Computed values

Crystal & Space group & Case & Functional & Remark & Result \\
\hline
amorphous indium gallium oxide with an atomic In:Ga ratio of 1:5 & - & Ga atom (bonded to 4 O; to 5 O without the defect; 1.99 Å from the defect) at an O vacancy (charge +2; the missing O was bonded to 3 Ga; nearest metals Ga at 1.6 Å, Ga at 2.0 Å, Ga at 2.1 Å, In at 2.9 Å and Ga at 3.6 Å) & r2SCAN & not checked against measurements; a learned potential made the glass; without the cell's charged background, about 0.2 eV higher per unit of positive charge; with the core hole its sign may differ & initial-state Ga 1s binding-energy shift (relative to its element's mean in the defect-free film) 0.14 eV; initial-state Ga 1s binding-energy shift (relative to the same atom without the defect) 0.20 eV \\
diamond-cubic Ge & Fd-3m & Al on Ge's site next to N on Ge's site, at the measured lattice, charge 0, C3v symmetry, local vibrational mode: the 4th highest of 4 & r2SCAN & - & share of the mode's kinetic energy (on the defect's Al) 0.51; share of the mode's kinetic energy (on the defect's N) 0.09; share of the mode's kinetic energy (on a Ge 2.52 Å from the defect's Al, the highest in share of 3 such) 0.06; share of the mode's kinetic energy (on a Ge 2.52 Å from the defect's Al, the 2nd highest in share of 3 such) 0.06; share of the mode's kinetic energy (on a Ge 2.52 Å from the defect's Al, the 3rd highest in share of 3 such) 0.06; share of the mode's kinetic energy (on a Ge 2.13 Å from the defect's N, the highest in share of 3 such) 0.04 \\
SiH2CH3 adsorbed on Si-terminated IrSi(011) (axes b < a < c) precovered with 8.9 CH3 per nm² & - & 1.57 nm² cell & r2SCAN+rVV10//rev-vdW-DF2 & the same calculation in rev-vdW-DF2 missed its lab check on clean surfaces; the layer has a lower arrangement that the search missed & formation energy (against CH4(g), SiH4(g) and H2(g)) -0.52 eV; change in adsorption energy from the clean surface (positive if weaker) 1.07 eV \\
W(C$_{2}$H$_{4}$)Br* fragmentation step giving WBr* + C$_{2}$H$_{4}$* on an W(110) slab & - & - & r2SCAN+rVV10//rev-vdW-DF2 & the same calculation in rev-vdW-DF2 missed its lab check & activation barrier from the adsorbed reactant 1.57 eV \\
InAl$_{7}$N$_{8}$ & Cm, No. 8 & interstitial gold (Au$_\text{i}$), an ordered alloy & r2SCAN & - & Bader charge of the Au atom (defect charge +1) -0.26 e \\
protonolysis reaction PtF$_{6}$(g) + HBr(g) → PtBrF$_{5}$(g) + HF(g) & - & - & transition-state theory with Eckart tunneling on ωB97M-V//ωB97X-D3(BJ) & this method missed its lab check on rates; in ωB97M-V at 300 °C it's limited by collisions, so only an upper bound; overstated, as the saddle lies below the reactants; strong spin-orbit coupling is left out & log10 of the reaction probability per collision (100 °C, high-pressure limit) 0.0; log10 of the reaction probability per collision (200 °C, high-pressure limit) 0.0; log10 of the reaction probability per collision (300 °C, high-pressure limit) 0.0; log10 of the reaction probability per collision (400 °C, high-pressure limit) 0.0 \\
first-TS structure for aqueous H$_{2}$O$_{2}$ etching of the Zr-O bond in Zr(OH)$_{2}$F-OZr(OH)$_{3}$, modelling ZrO$_{2}$, with the O-O bond of H$_{2}$O$_{2}$ intact & - & 3 further explicit waters, etchant at 1 mol/L, a path on which the metal first binds the new group; at this point: Zr-O forms & ωB97M-V/SMD//B3LYP-D4 & - & Zr-O Wiberg bond order (bond to the leaving group) 0.89; intrinsic atomic orbital charge on the central Zr 1.79 e; intrinsic atomic orbital charge on the leaving O -0.82 e; Zr-O Wiberg bond order (forming bond) 0.07 \\
α-cristobalite SiO2(101) with 4.9 single silanols per nm² & - & reaction O-TaCl4* + AlEt3 → O-TaEtCl3* + AlEt2Cl (ligand swap with a co-reactant; following O-H* + TaCl5 → O-TaCl4* + HCl; the grafted Ta is bonded to one O and one OH of the surface), 1.63 nm² cell & rev-vdW-DF2//r2SCAN+rVV10 & not checked against measurements & adsorption energy before reaction (negative if bound) -1.15 eV; reaction energy (from the separated reactants to the separated products) -0.28 eV; reaction energy (from the separated reactants to the separated products, at the best site found) -0.44 eV; reaction energy (from the separated reactants to the adsorbed products, before desorption) -1.52 eV; desorption energy of the gaseous product 1.24 eV \\
α-Al2O3 & R-3c & Ca on Al's site next to Mg on Al's site, in its lowest form at each charge & HSE06 & not checked against measurements & lowest principal value of the elastic dipole (positive if it expands the crystal) (charge 0) 24.1 eV; middle principal value of the elastic dipole (positive if it expands the crystal) (charge 0) 27.6 eV; highest principal value of the elastic dipole (positive if it expands the crystal) (charge 0) 36.4 eV \\
Zr at the fcc Rh Σ9 (221)[1$\bar{1}$0] symmetric tilt GB & - & substituting on the most open Rh site, one solute atom per 0.87 nm² & r2SCAN & this method missed its lab check & segregation energy from a substitutional site in bulk Rh (negative if bound) -0.41 eV \\
hydroxylated monoclinic HfO2(-111), with 2.3 terminal OH and 2.3 bridging OH per nm² & - & band of the bend of OH bonded to two Hf (the lower in wavenumber of 2 such; one mode per cell) at the reacting site before the step O-H* + AlMe3 → O-AlMe2* + CH4, 1.3 nm² cell & rev-vdW-DF2 & such values missed their lab check in r2SCAN+rVV10 & harmonic wavenumber 947 cm-1 \\
non-crystalline In–Ga–Zn oxide with [In]:[Ga]:[Zn] = 2:1:2 & - & In atom (bonded to 6 O; to 5 O without the defect; 2.72 Å from the defect) at an O vacancy (charge 0; the missing O was bonded to 2 In and 1 Zn; nearest metals In at 1.9 Å, Zn at 2.3 Å, Zn at 2.6 Å, In at 2.7 Å and Zn at 3.2 Å) & LAK on r2SCAN geometries & such values missed their lab check, which had only other elements; a learned potential made the glass; it may ionize in a larger cell & quadrupole coupling C_Q of ¹¹⁵In 297 MHz \\
short-circuited TiN(111)/Hf$_{0.5}$Zr$_{0.5}$O$_{2}$(001)/TiN(111) capacitor with a polar Pca2_1 film and Ti-terminated electrodes & - & 8 cation planes thick, ordered alloy, at +1% biaxial strain, rock-salt TiN strained to fit the film, abrupt single-domain model, polarization counted from cubic fluorite & PBEsol on r2SCAN+rVV10 geometries & the same calculation in HSE06 missed its lab check & electron barrier (interface that the polarization points away from) 0.67 eV; electron barrier (interface that the polarization points toward) 0.62 eV; hole barrier (interface that the polarization points away from) 3.38 eV; hole barrier (interface that the polarization points toward) 3.43 eV \\
InGaAs$_{2}$ & - & In PKA, CuAu-ordered zinc blende structure, bonded to 4 As, 144-atom cell at 0 K, kicked along [-0.48 -0.73 1], 14° from pointing at a bonded neighbour, on a line that passes 0.6 Å from the As atom 2.5 Å ahead, one trajectory after a recoil of 10.9 eV & r2SCAN molecular dynamics & - & closest Ga-In approach in the cell 2.52 Å; closest In-In approach in the cell 3.59 Å \\
gas-phase abstraction Rh(MeCp)(chd) + Br → Rh(cyclo[CH2CHCHCHCHCH])(MeCp) + HBr & - & chd: 1,3-cyclohexadiene & PW6B95-D3(BJ)//ωB97X-D3(BJ) & the same calculation in ωB97M-V missed its lab check on transition metals' reaction enthalpies & reaction enthalpy at 298 K -28.2 kJ/mol \\
bare Pd(111) & - & O atom (bonded to 3 Pd of the surface) of reacted O3 (split into O2 (on Pd) and O (on Pd)), coverage 0.95 per nm² & r2SCAN ΔSCF on r2SCAN+rVV10 geometries & other products may be lower & core-level O 1s binding energy (from the Fermi level, calibrated to one measured line) 529.41 eV \\
Si DB backed by three O atoms near the Si$_{0.75}$Ge$_{0.25}$(110)/SiO$_{2}$ interface, Si$_{0.75}$Ge$_{0.25}$ strained to Si & - & 4.3 Å into the amorphous SiO2 from interface 2, total charge 0, reaction: Si• + HCl → Si-Cl + H & r2SCAN & one path at one site in one model; an end point may not be fully relaxed; not checked against measurements & energy of the initial state relative to the neutral dangling bond alone and HCl in the gas 0.54 eV; energy of the final state relative to the neutral dangling bond alone and HCl in the gas -0.29 eV; reaction energy from separated reactants to separated products -0.22 eV \\
amorphous gallium zinc oxide with an atomic Ga:Zn ratio of 1:2 & - & Zn atom (bonded to 4 O; 3.88 Å from the defect) at an O vacancy (charge 0; the missing O was bonded to 1 Ga and 2 Zn; nearest metals Ga at 1.5 Å, Zn at 1.5 Å, Zn at 2.1 Å, Ga at 3.2 Å and Zn at 3.4 Å) & r2SCAN & not checked against measurements; a learned potential made the glass; with the core hole its sign may differ & initial-state Zn 1s binding-energy shift (relative to its element's mean in the defect-free film) -0.35 eV; initial-state Zn 1s binding-energy shift (relative to the same atom without the defect) -0.02 eV \\
non-crystalline In–Ga–Zn oxide with [In]:[Ga]:[Zn] = 1:4:1 & - & Zn atom (bonded to 4 O; 2.48 Å from the defect) at interstitial H (charge +1; as a hydroxyl; nearest metals Ga at 2.4 Å, Zn at 2.5 Å, Ga at 3.1 Å, Ga at 3.2 Å and Ga at 3.3 Å) & HSE06 on r2SCAN geometries & such values missed their lab check; a learned potential made the glass; includes a lasting rearrangement of the glass & quadrupole coupling C_Q of ⁶⁷Zn -21.1 MHz \\
shorted MIM capacitor with a wurtzite AlN(0001) dielectric and W(110) electrodes & - & 8 cation planes thick, bcc W strained to fit the film, abrupt single-domain model, polarized from bottom to top, with one N vacancy in the outermost layer at the bottom interface, one per 42 Å², neutral cell, planes counted from the interface that the polarization points away from & r2SCAN+rVV10 & not checked against measurements & out-of-plane polar cation-anion offset in cation plane 8 0.64 Å \\
amorphous InGaZnO$_{4}$ surface with 6.9 OH groups per nm² & - & band of the bend of OH bonded to In and Zr (the 2nd highest in wavenumber of 3 such; one mode per cell) at the reacting site after the step O-ZrCl3* + H2O → O-ZrCl2(OH)* + HCl (earlier: ZrCl4 binds at O-H and loses Cl as HCl), 1.2 nm² cell & PBEsol & not checked against measurements; one small patch, and a learned potential made the glass; other bonds also changed, which the equation doesn't show; the product may have lower forms; rough, from few k-points & infrared intensity (per cell, summed over both in-plane directions) 14 km/mol \\
baddeleyite (zirconium dioxide) & - & palladium-for-zirconium substitution (Pd$_\text{Zr}$), charge -3, spin 1/2, about C1 symmetry, nucleus: O with 2 Zr at 1.95 to 2.06 Å and 1 Pd at 2.09 Å, 2.09 Å from the atom with the most spin & HSE06 & - & net p spin on the atom (in its PAW sphere) 0.027 electrons \\
interstitial oxygen near the interface between amorphous Hf$_{0.5}$Zr$_{0.5}$O$_{2}$ and the underlying amorphous SiO$_{2}$ & - & 1.2 Å into the amorphous Hf0.5Zr0.5O2 from interface 1, bonded to 3 Zr at charge +1, bonded to 3 Zr at charge -2 & HSE06 & one site in one model; the defect moves or rebonds away from this site & net spin moment (charge state 0) 0.00 μB; length of the O atom's shortest bond, to Zr (charge state 0) 2.038 Å; intrinsic atomic orbital (IAO) charge of the O atom (charge state 0) -0.77 e \\
polar o-phase (Pca21) HfO$_{2}$ (100) film with 6 layers of metal ions and vacuum on both sides & - & polar axis c, 1×2 cell, bare, doped with 1 Mg for Hf and 1 O vacancy per 51 Å² cell, dopants in the outermost cation layer & one-shot HSE06 on r2SCAN+rVV10 orbitals and geometries & not checked against measurements; the doped film is only metastable; the k-mesh can miss a band edge & ionisation energy (face near the dopants) 8.36 eV; ionisation energy (far face) 8.37 eV; electron affinity (face near the dopants) 3.04 eV; electron affinity (far face) 3.05 eV; computed band gap (counting any surface states) 5.32 eV \\
bare Mo(110) surface & - & band of the Si-Cl stretch of Cl bonded to Mo and Si (mixed with the Mo-Si stretch of Si bonded to three Cl and Mo; one mode per cell) at the reacting site after the step SiCl4 → SiCl3* + Cl*, 1.1 nm² cell & PBEsol & not checked against measurements; the product may have lower forms & infrared intensity (per cell, field normal to the surface) 0.3 km/mol \\
m-phase HfO$_{2}$(001) on an amorphous SiO$_{2}$ layer & - & Hf atom (bonded to 5 O at 1.96 to 2.17 Å; 6.1 Å from the defect's centre; 1.2 Å into the monoclinic HfO2 from the interface) at an O vacancy with added 2 H (charge +4; 0.5 Å into the amorphous SiO2 from the interface) in a stack & PBEsol ΔSCF on HSE06 geometries & atoms' shifts narrowly missed their lab check; one small model of the interface; atoms move off their sites; the passivant doesn't stay bonded at the defect; a final state kept from drawing electrons into an empty level; the frozen core made Hf's shifts 21% too large in test molecules & core-level Hf 4f binding-energy shift (relative to the same atom without the defect) 0.92 eV; initial-state part of the Hf 4f shift (relative to the same atom without the defect) 0.94 eV; final-state (screening) part of the Hf 4f shift (relative to the same atom without the defect) -0.02 eV \\
aqueous-phase reaction between S(O)$_{2}$(OH)(OOH) and GeH(SiH$_{3}$)$_{3}$ forming H$_{2}$SO$_{4}$ and Ge(OH)(SiH$_{3}$)$_{3}$ & - & undissociated molecules at 1 mol/L in pure water, no explicit solvent & r2SCAN-D4/SMD//B3LYP-D4 & checked against only a few measurements & Gibbs energy of reaction at 25 °C -351.6 kJ/mol \\
uncovered AlN(10$\bar{1}$0) surface & - & reaction N2H4 → NHNH2* + H* (dissociative adsorption), 0.93 nm² cell & r2SCAN+rVV10 & - & length of the new H-N bond in the product 1.02 Å; length of the new N-Al bond in the product 1.91 Å \\
Mn-substituted wurtzite ZnO (16.7% cation-site substitution) & - & stress-free, one quasi-random Zn40Mn8O48 cell & r2SCAN+rVV10 & - & mean Bader charge of Zn 1.28 e; mean Bader charge of Mn 1.44 e; mean Bader charge of O -1.31 e \\
one additional S atom incorporated in an amorphous Ta$_{4}$N$_{5}$ matrix & - & in one cell, at the most stable site, with nearby atoms Ta 2.38, Ta 2.46, Ta 2.53, Ta 2.90 Å away & r2SCAN & a most stable site has a host atom moved to another place, and a lower one may have been missed; a learned potential made the glass & vibrational frequency of S in the fixed host (lowest of three modes) 229 cm⁻¹; vibrational frequency of S in the fixed host (middle of three modes) 298 cm⁻¹; vibrational frequency of S in the fixed host (highest of three modes) 440 cm⁻¹ \\
a free-standing (10-10) film of 6 cation layers cut from wurtzite (P63mc) ZnO & - & 2×1 cell, bare, doped with 1 Be for Zn per 34 Å² cell, dopants in the second cation layer & one-shot HSE06 on r2SCAN+rVV10 orbitals and geometries & not checked against measurements; the k-mesh can miss a band edge & ionisation energy (face near the dopants) 7.06 eV; ionisation energy (far face) 7.00 eV; electron affinity (face near the dopants) 4.55 eV; electron affinity (far face) 4.49 eV; computed band gap (counting any surface states) 2.51 eV \\
amorphous indium zinc oxide with an atomic In:Zn ratio of 2:1 & - & O atom (neighbours Zn at 2.06 Å (which has 4 O), In at 2.14 Å (3 O), In at 2.18 Å (6 O), In at 2.22 Å (6 O); 2.82 Å from the defect) at an O vacancy holding one H (charge -1; as H on metal; the missing O was bonded to 3 In; nearest metals In at 1.8 Å, In at 2.1 Å, In at 2.7 Å, In at 3.5 Å and In at 3.6 Å) & LAK on r2SCAN geometries & such values missed their lab check; a learned potential made the glass; it may ionize in a larger cell; metals trap two of the electrons, and in HSE06 such forms are almost never as stable as charge +1; the sign means little, as η is near 1 & quadrupole coupling C_Q of ¹⁷O 1.17 MHz; field-gradient asymmetry η 0.82 \\